At the PET-OMat-S+D3(BJ) (machine-learned potential) level, ordered Cd0.5Hg0.5Cl2 (space group C2/m) shows an isotropic shear modulus μ (Hill approximation) of 7.73 GPa, a Young's modulus (Voigt–Reuss–Hill average) of 20.61 GPa and a Poisson's ratio νH in the Hill approximation of 0.333.
According to PBE, CuInSSe (space group Cc) has an isotropic shear modulus μ (Hill approximation) of 23.01 GPa and a Young's modulus (Voigt–Reuss–Hill average) of 61.03 GPa.
According to PBEsol, ZrGeSi4N8 (space group C2/m) has an E_form of -0.81 eV per atom.
At the PBE level, the (11-20) surface plane of niccolite (NiAs) (7.3 Å thick film) shows an electronic density of states near the Fermi level (within about 0.4 eV) of 0.629 states/eV per atom.
At the PBE level, V4Co4SnSi3 (space group P-43m) shows a mean atomic volume of 14.0 Å³ per atom.
At the revPBE level, a Bi atom occupying a Sn lattice site in HfSnO4 (space group Cmmm) (doped at 1 in 4, biaxially strained by +1.6% in the (100) plane (tetragonal {110})) (remark: doubtful: it includes the strain energy of another functional's geometry) shows a substitution energy E_sub of 2.25 eV.
According to PBEsol, Na4Zn4SiCSe2 (space group I4mm) has a volumetric mass density of 3.951 g/cm^3, a mean nearest-neighbour distance of 2.489 Å, an a of 5.683 Å, a lattice constant c of 14.36 Å, an avg. distance from C to its 4 NNs of 2.037 Å and an avg. distance from Si to its 4 NNs of 2.452 Å.
According to PBE, CoNiF4 (space group Cmmm) has an E_form of -1.68 eV per atom.
At the MACE-MPA-0 (machine-learned potential) level, Mg2HgZnO4 (010) (space group Amm2) (4.0 Å thick film) (remark: doubtful: the cells may differ in a second way, such as a distortion that only some of them made, so their differences needn't come from the stated change) shows a surface energy of 2.48 J/m2.
At the PBE level, BaAg2S2 (11-20) (space group P-3m1) (8.8 Å thick film) shows a calculated Eg^dir of 1.063 eV.
At the rev-vdW-DF2 level, a Bi atom occupying a Mo lattice site in ZrMoS4 (space group P-6m2) (1 out of 4) shows a substitution energy E_sub of 3.71 eV.
According to PBEsol, Ba2MnCoO6 (space group P-3m1) (remark: doubtful: the cell and its end members may not have kept one structure) has a mixing enthalpy with respect to P63/mmc BaCoO3 and P63/mmc BaMnO3 of -19.16 meV per atom.
At the PBEsol level, TiNiS2 (010) (space group Imm2) (11.2 Å thick film) shows a mean nearest-neighbour distance of 2.257 Å, a film thickness measured between the outermost atomic centers of 12.01 Å and a shortest nearest-neighbor distance of 2.178 Å.
At the HSE06@PBE level, zinc-blende AlP (110) (7.8 Å thick film) shows an EA of 4.07 eV.
According to PBEsol, VCo2Sn (space group Fm-3m) (remark: doubtful: the average over energy may be far from the value at the Fermi level itself, and can even change the other way) has a spin polarisation near the Fermi level of 44.38 %.
At the LDA level, monoclinic AlGaO3 (100) (5.9 Å thick film) shows an EA of 4.41 eV.